DFT results

the reaction H2* + F* → HF* + H* on Al/Ir-terminated IrAl(110) was studied in r2SCAN+rVV10//rev-vdW-DF2 (remark: not checked against measurements), where its energy change of the surface reaction, each species adsorbed on its own equals -0.40 eV.
the surface reaction NBN_ads → BN_ads + N_ads on single-crystal Rh(111) was studied in r2SCAN+rVV10//rev-vdW-DF2 (remark: not checked against measurements; the slab's lower magnetic state isn't used), where its energy change of the surface reaction, each species adsorbed on its own equals -0.40 eV.
Within rev-vdW-DF2, SiH2Cl* dissociation to SiHCl* + H* on the CoSi(100) surface exposing both Co and Si (remark: not checked against measurements) is found to have an energy change of the surface reaction, each species adsorbed on its own of 0.26 eV.
Within r2SCAN+rVV10//rev-vdW-DF2, H–O bond cleavage in adsorbed OH, leaving H* and O*, on Mo5Si3(110) with Si termination (remark: not checked against measurements) is found to have an energy change of the surface reaction, each species adsorbed on its own of -0.75 eV.